Calculated properties

With DFT-r2SCAN, we obtain for a neutral V vacancy in V2CrMn [Fm-3m] (32-atom cell) a mean outward NN displacement Δr around the defect of -0.035 Å and a maximum atomic displacement in the host lattice of 0.102 Å. With DFT-r2SCAN, we obtain for a neutral Ca vacancy in CaNi2Ga2 [I4/mmm, no. 139] (25-atom supercell) a mean outward NN displacement Δr around the defect of -0.028 Å and a maximum atomic displacement in the host lattice of 0.100 Å. Calculations on a neutral Se vacancy (site 2 of 2) in Sc6PtP2Se3 [P-1, no. 2] (36-atom supercell) with DFT-r2SCAN yield a mean outward NN displacement Δr around the defect of 0.009 Å and a maximum atomic displacement in the host lattice of 0.115 Å. Calculations on a neutral Ta-on-V antisite (site 2 of 2) in TaWV2S8 [Pmm2] (24-atom cell) with rVV10 yield a mean outward NN displacement Δr around the defect of 0.070 Å and a maximum atomic displacement in the host lattice of 0.071 Å. With DFT-r2SCAN, we obtain for a neutral Ba vacancy (4-fold site) in Ba4MgIn [P4/mmm] (24-atom cell) a mean outward NN displacement Δr around the defect of -0.372 Å and a maximum atomic displacement in the host lattice of 0.385 Å. Calculations on neutral antisite Cd on the Mg sublattice in ordered Mg0.5Cd1.5SnO4 [Pm, no. 6] (56-atom supercell) with DFT-HSE06 yield a mean outward NN displacement Δr around the defect of 0.102 Å and a maximum atomic displacement in the host lattice of 0.123 Å. With DFT-r2SCAN, we obtain for neutral antisite Pt on the Ru sublattice in RuCo2PtAl4 [Cmmm, no. 65] (32-atom supercell) a mean outward NN displacement Δr around the defect of 0.060 Å and a maximum atomic displacement in the host lattice of 0.061 Å. With DFT-r2SCAN, we obtain for a neutral Al-on-Zr antisite (site 1 of 2) in Zn3Al2Zr3N8 [Cm] (32-atom cell) a mean outward NN displacement Δr around the defect of -0.139 Å and a maximum atomic displacement in the host lattice of 0.166 Å. Calculations on a neutral Al-on-Ag antisite in AgCu2Al2 [P4/mbm] (40-atom cell) with DFT-r2SCAN yield a mean outward NN displacement Δr around the defect of -0.019 Å and a maximum atomic displacement in the host lattice of 0.078 Å. Calculations on a neutral Al-on-Se antisite in AlSeAt [C2/m] (36-atom cell) with rVV10 yield a mean outward NN displacement Δr around the defect of -0.023 Å and a maximum atomic displacement in the host lattice of 0.294 Å. With DFT-r2SCAN, we obtain for neutral antisite Mn on the vanadium sublattice (site 1 of 2) in Mn2V3O8 [C2/m, no. 12] (26-atom supercell) a mean outward NN displacement Δr around the defect of -0.017 Å and a maximum atomic displacement in the host lattice of 0.039 Å. With DFT-r2SCAN, we obtain for a neutral Si vacancy (site 2 of 3) in Si3CGe2 [Cm, no. 8] (36-atom supercell) a mean outward NN displacement Δr around the defect of -0.135 Å and a maximum atomic displacement in the host lattice of 0.363 Å.